First-principles data

r2SCAN+rVV10 run on tetragonal VO(PO₄) (P4/n, tetragonal) finished: formation enthalpy = -2.48 eV/atom [experiment: VO(PO4) (phase not stated): formation enthalpy -1658.5 kJ/mol (298 K)]
DFT (r2SCAN) run on 27R-SiC finished: formation enthalpy = -0.30 eV/atom [experiment: SiC (cubic, beta, F-43m): formation enthalpy -65.3 kJ/mol (298.15 K)]
r2SCANh run on tetragonal Ba₂₄Ge₇MoO₄₀ (I4̄m2, tetragonal) finished: formation enthalpy = -2.72 eV/atom
DFT (r2SCAN) run on TaRuSi (Ima2) finished: formation enthalpy = -0.68 eV/atom
DFT (r2SCAN) run on klockmannite CuSe (P6₃/mmc, hexagonal) finished: formation enthalpy = -0.19 eV/atom [experiment: formation enthalpy -39.5 kJ/mol (298 K)]
HSEsol run on triclinic Ag₁₆Al₁₅SbTe₈Se₂₄ (P1, triclinic) finished: formation enthalpy = -0.63 eV/atom
DFT (r2SCAN) run on hexagonal CsMo₃S₃ (P6₃/m, hexagonal) finished: formation enthalpy = -0.98 eV/atom
DFT (r2SCAN) run on monoclinic Li₉BaPd₃ (C2/m, monoclinic) finished: formation enthalpy = -0.25 eV/atom
HSEsol run on monoclinic Al₃₁Si₁₆BiTe₁₆ (P2, monoclinic) finished: formation enthalpy = -0.17 eV/atom
r2SCAN+rVV10 run on trigonal Ga₂SiTe (P3̄m1, trigonal) finished: formation enthalpy = -0.11 eV/atom
r2SCANh run on NaInTe2 (I4/mcm) finished: formation enthalpy = -0.78 eV/atom
r2SCAN+rVV10 run on ScInTe3 (C2/m) finished: formation enthalpy = -0.87 eV/atom